First-principles data

barium lutetium tungsten oxide Ba3Lu2WO9 [P-3m1] by r2SCAN meta-GGA -> EFG tensor eigenvalue Vzz for Lu 0.093 ×10²¹ V/m², (Vxx − Vyy)/Vzz at the Lu site 0.00, Lu quadrupolar coupling magnitude 7.88 MHz, Lu NQR frequency ν_NQR (highest line) 1.69 MHz, EFG tensor eigenvalue Vzz for W 3.28 ×10²¹ V/m², (Vxx − Vyy)/Vzz at the W site 0.00
lutetium yttrium oxide LuYO3 [P63/mmc] by r²SCAN shifted to the HSE06 gap -> energy at which direct absorption first reaches 1 per micrometre 5.29 eV, calculated onset–gap separation (E_onset − E_gap) 0.48 eV, energy at which direct absorption first reaches 10 per micrometre 6.45 eV, direct-transition absorption coefficient α(589 nm) 0.00 per μm, ideal solar conversion efficiency of a 0.5 micron thick PV cell without phonon-assisted absorption 0.0 %
lanthanum iron antimonide La2Fe4Sb5 [Cm] by r2SCAN meta-GGA -> DOS at EF 0.45 per eV per atom
Gd2GeAt2 [P-3m1] by r²SCAN+rVV10 -> electron density-of-states effective mass 1.3 m_0, NC (300 K) 3.7e+19 cm⁻³, splitting between the lowest CB and the next like-spin CB 1.31 eV, effective hole mass 0.92 m_0, mh* (DOS) 1.8 m_0, effective density of states in the valence band at 300 K 5.9e+19 cm⁻³
Zr6MoRh [I4/mmm] by r2SCAN meta-GGA (remark: metallic, and in good metals electrons carry most of the heat) -> ratio of bulk modulus to shear modulus 2.59, longitudinal sound velocity 4.80 km/s, transverse sound velocity 2.42 km/s, average acoustic velocity 2.71 km/s, Debye temperature 295 K, minimum lattice thermal conductivity 0.72 W/m·K
La-Rh-Ag compound La8RhAg2 [C2/m] by r2SCAN meta-GGA -> DOS at EF 0.97 per eV per atom
scandium zirconium manganese telluride Sc3Zr3MnTe2 [P-62m] by r2SCAN meta-GGA -> plasma frequency ωp 2.28 eV, RMS Fermi velocity 2.71 ×10⁵ m/s, figure of merit ρ0λ 26.8 ×10⁻¹⁶ Ω m², lowest free-carrier plasma energy 1.61 eV, Drude plasma energy (maximum over directions) 3.23 eV, resistivity × MFP along the best axis 13.8 ×10⁻¹⁶ Ω m²
BaTi(AsO4)2 [C2/m] by r²SCAN shifted to the HSE06 gap -> refractive index extrapolated to infinite wavelength 1.83, electronic dielectric constant 3.35, real part of the complex refractive index at 589 nm 1.87, long-wavelength refractive-index anisotropy 0.044, birefringence at 589 nm 0.049, reciprocal dispersive power 31
rubidium lithium lanthanum oxide RbLiLa2O4 [Cmcm] by r2SCAN meta-GGA -> E_above_hull 4 meV per atom, E_coh per atom 5.63 eV/atom, calculated density 5.22 g/cm³
Sc-Mg-Rh compound ScMgRh2 [P4/mmm] by r2SCAN meta-GGA -> abs. cross section per particle volume (small sphere in water, 400–700 nm) 23 μm²/μm³, abs. cross section per particle volume (small sphere in water, 700–1350 nm) 5.5 μm²/μm³
C18H28CoF6O6 [P-1] by r²SCAN+rVV10 -> 3d-projected electron count per Co site in the occupied bands 7.2, occupied Co 3d band center relative to the valence band maximum -1.95 eV, 1s-projected electron count per H site in the occupied bands 0.6, occupied H 1s band center relative to the valence band maximum -5.71 eV, 2p-projected electron count per C site in the occupied bands 2.6, occupied C 2p band center relative to the valence band maximum -5.93 eV
yttrium titanium silicide Y2Ti3Si4 [P21/c] by r2SCAN meta-GGA (remark: metallic, and in good metals electrons carry most of the heat) -> ratio of bulk modulus to shear modulus 1.39, longitudinal sound velocity 7.15 km/s, transverse sound velocity 4.33 km/s, average acoustic velocity 4.78 km/s, Debye temperature 544 K, minimum lattice thermal conductivity 1.3 W/m·K
Sc-Ir-Pd-Al compound Sc2IrPdAl4 [Amm2] by r2SCAN meta-GGA -> plasma frequency ωp 4.01 eV, RMS Fermi velocity 4.39 ×10⁵ m/s, figure of merit ρ0λ 14.5 ×10⁻¹⁶ Ω m², lowest free-carrier plasma energy 3.36 eV, Drude plasma energy (maximum over directions) 4.62 eV, resistivity × MFP along the best axis 11.8 ×10⁻¹⁶ Ω m²
C30H35N3O4 [P1] by r²SCAN+rVV10 -> conduction-band effective mass 7.40 m_0
manganese platinum sulfide Mn2PtS6 [C2/m] by r²SCAN+rVV10 -> modulus of the Mn atomic spin moment with SO coupling 3.02 μ_B
Ca3C3Se [P-6m2] by HSE06 hybrid DFT -> calculated bandgap 1.93 eV